Simulation summary

TiNb3C2P2 in P3m1, trigonal, bismuth on the phosphorus site (next to 3 Nb and 3 Ti), 1 out of 8 by r²SCAN => substitution energy 3.5 eV
Pd2Co2Ni2Si2Ge in Pm, monoclinic by SOGGA => calculated band gap 0.0 eV
Ag2Al(001) slab in C2/c, monoclinic, 6.9-Å-thick slab by MGGAC (remark: doubtful) => density of states within about 0.2 eV of the Fermi level 0.461 states/eV per atom
InRhF6 in C2/m, monoclinic, 2D sheet, 2-layer-thick film by SCAN => electron affinity 5.4 eV
Y3PtPd2Sn3 in P31m, trigonal, neutral palladium-on-yttrium antisite defect, 27-atom supercell, referenced to the pure elements by HSE (remark: doubtful: it includes the strain energy of another functional's geometry) => formation energy 2.7 eV
Pt2NiCu3, (001) film, about 11 Å thick (on the ordered crystal's own axes), with Co for the outermost Cu by HSE => calculated band gap 0.0 eV
Hg6SSe2Te3 in P1, Sb substituting for Te (site 1 of 3), 1 in 9 by HSE => calculated gap between filled and empty levels 0.000 eV
BaZnP in C2/m by PET-MAD-S 1.6 (machine-learned potential) => bulk modulus 43 GPa